First-principles data

4H-SiC (P63mc), B on C's site next to O on C's site, in its lowest form at each charge; DD-r2SCAN (remark: not checked against measurements); P_min (q = 0), lowest principal value of the elastic dipole tensor Pij (P > 0 for expansion) 2.3 eV; P2 (q = 0), elastic dipole tensor eigenvalue with P1 ≤ P2 ≤ P3 (positive for expansion) 4.9 eV; P1 in the 0 charge state (elastic dipole principal values ordered P1 ≥ P2 ≥ P3, positive for dilatation of the crystal) 21.0 eV
θ-Al2O3 (C2/m), Si on Al's site next to a vacancy of Al, in its lowest form at each charge; DD-r2SCAN (remark: not checked against measurements); minimum eigenvalue of the elastic dipole tensor P(q = -2), electron chemical potential at the VBM (positive for a defect that expands the host) -20.9 eV; intermediate principal value of the elastic dipole tensor (positive = expansive) for charge state -2, Fermi level at the VBM 0.6 eV; most positive principal value of the elastic dipole tensor for charge state -2, Fermi level pinned at the VBM (positive for an expansive defect) 6.0 eV
diamond cubic Si, Cl in an interstitial position, global-minimum configuration found for each charge state; DFT (r2SCAN); minimum eigenvalue of the elastic dipole tensor P(q = +1), electron chemical potential at the VBM (positive for a defect that expands the host) 5.0 eV; intermediate principal value of the elastic dipole tensor (positive = expansive) for charge state +1, Fermi level at the VBM 6.4 eV; most positive principal value of the elastic dipole tensor for charge state +1, Fermi level pinned at the VBM (positive for an expansive defect) 26.9 eV
monoclinic HfO2 (P2_1/c, #14), Ti in an interstitial position, in the lowest-lying minimum on its diffusion path; hybrid DFT (HSE06) (remark: not checked against measurements); minimum eigenvalue of the elastic dipole tensor P(q = +2), electron chemical potential at the VBM (positive for a defect that expands the host) -0.8 eV; intermediate principal value of the elastic dipole tensor (positive = expansive) for charge state +2, Fermi level at the VBM 11.5 eV; most positive principal value of the elastic dipole tensor for charge state +2, Fermi level pinned at the VBM (positive for an expansive defect) 21.5 eV
wurtzite AlN, Mn on the Al site, global-minimum configuration found for each charge state; DD-r2SCAN (remark: not checked against measurements); P_min (q = 0), lowest principal value of the elastic dipole tensor Pij (P > 0 for expansion) -0.2 eV; P2 (q = 0), elastic dipole tensor eigenvalue with P1 ≤ P2 ≤ P3 (positive for expansion) 6.7 eV; P1 in the 0 charge state (elastic dipole principal values ordered P1 ≥ P2 ≥ P3, positive for dilatation of the crystal) 6.7 eV